Calculated properties

| Formula | Space group | Functional | Result |
|---|---|---|---|
| magnesium bichromate | P2_1, No. 4 | HSE06 | computed smallest direct gap 3.69 eV; computed band gap including spin-orbit coupling 3.67 eV |
| RbSn2BrCl4 | I4/mcm | r²SCAN+rVV10 | conduction-band effective mass parallel to the ab plane 0.27 m_0 |
| TlYP2Se6 | P21 | r²SCAN+rVV10 | ΔE_f -0.76 eV/atom |
| ZrRhCu | Imm2 | r2SCAN | 4d orbital population per Zr atom (occupied states) 3.1; occupied Zr 4d band centre relative to E_F -2.59 eV; 4d orbital population per Rh atom (occupied states) 8.4; occupied Rh 4d band centre relative to E_F -2.63 eV; 3d orbital population per Cu atom (occupied states) 9.7; occupied Cu 3d band centre relative to E_F -3.07 eV |
| Mg4Rh5Sn | P4/mmm | r2SCAN | DOS(E_F) (with SOC) 0.32 per eV per atom |
| Al4Au5Cu | Immm, No. 71 | r2SCAN | ΔE_f -0.28 eV/atom |
| CrBa2RbBr8 | P2/m, No. 10 | r²SCAN+U+rVV10 | E above hull 62 meV/atom; D_calc 4.16 g/cm^3 |
| InZr2ScB | P4/mmm, No. 123 | r2SCAN | mean atoms-in-molecules (AIM) basin volume for Sc 12.0 Å3; mean atoms-in-molecules (AIM) basin volume for Zr 17.1 Å3; mean atoms-in-molecules (AIM) basin volume for In 36.3 Å3; mean atoms-in-molecules (AIM) basin volume for B 18.5 Å3 |